Calculated properties

compound & space group & method & remark & ΔE$_{f}$ [eV per atom] \\
\hline
La2TiN2Se2 & I4/mmm & LDA & doubtful: it includes the strain energy of another functional's geometry & -2.0 \\
Ir$_{3}$Nb$_{2}$Zn & P4/mmm & GGA-PBEsol & - & -0.5 \\